Simulation summary

Crystal, Space group, Case, Functional, Remark, Result
BaGa₃Sn, "I4mm, #107", -, HISS, -, density of states within about 0.2 eV of the Fermi energy 0.203 states/eV per atom
SrCa₅O₆, "C2/m, #12", -1% biaxial strain in the (001) plane, r2SCAN, -, E(ε) − E(0) 2.152 meV atom⁻¹; average in-plane stress (σxx + σyy)/2 (tensile > 0) -2.433 GPa
BiTiO₃, "R-3c, #167", -, MACE-MPA-0 (machine-learned potential), -, lowest optical-branch frequency at the BZ center (negative for an imaginary mode) -144.6 cm-1
K₆B₂SbAsP₂, "P1, #1", -, r2SCAN, -, calculated band gap 1.83 eV
CsAgBr₂, "R-3m, #166", -, r²SCAN+rVV10+SOC, -, formation energy from the elements -1.32 eV atom⁻¹
HfSi₃C₄, "P-4m2, #115", -, HSE06, -, crystallographic density Dx 5.575 g/cc; mean nearest-neighbor separation 1.932 Å; lattice parameter along the a axis 3.181 Å; c lattice constant 9.149 Å; average distance from the Hf site to its 4 nearest neighbors 2.117 Å
RbCsZnO₂, "I4mm, #107", -, N12, -, formation energy from the elements -1.17 eV atom⁻¹
NbGe, P63/mmc, on the lattice of HfGe, r2SCAN, -, "density of states within about 0.2 eV of the Fermi energy 0.995 states/eV per atom; Fermi velocity averaged over the Fermi surface 4.216 10⁵ m/s; unscreened plasma energy averaged over polarisation directions 5.415 eV; free-carrier plasma energy in the ab plane 4.926 eV; Drude plasma energy ħω_p along the c axis 6.280 eV; bulk resistivity × MFP, directional mean 8.165 10⁻¹⁶ Ω m²"
LiSnAs, P63mc, -, PET-OMAD-S (machine-learned potential), doubtful: it relaxed to a cell whose proportions differ from the given one's by over 8%; without LO-TO splitting, highest phonon wavenumber at q = 0 (without LO–TO splitting) 302 cm-1
La₂Zn₂AsSbO₂, "P4mm, #99", -, r2SCAN, -, lattice parameter along the a axis 4.158 Å; c lattice constant 9.368 Å; crystallographic density Dx 6.535 g/cc; mean nearest-neighbor separation 2.500 Å
Sc₂AuAl₃, "R-3m, #166", -, r2SCAN, -, resistivity ρ at 300 K 19.1 micro-ohm cm
MoRu₂, "Cmcm, #63", -, HSE06, -, density of states within about 0.2 eV of the Fermi energy 0.719 states/eV per atom
Ca₂La₄Pb₂ON, "I4/mmm, #139", -, HSE06, -, calculated band gap 0.00 eV
HfZr₃Pd₂, "P4mm, #99", at 4 GPa, HSE06, -, volume per atom 19.3 Å^3/atom
MgCd₅S₄TeSe, "Cm, #8", -, SevenNet-0 (machine-learned potential), -, volume per atom 27.8 Å^3/atom
TiMo, "Cmmm, #65", -, LDA, -, density of states within about 0.2 eV of the Fermi energy 1.106 states/eV per atom; Fermi velocity averaged over the Fermi surface 4.783 10⁵ m/s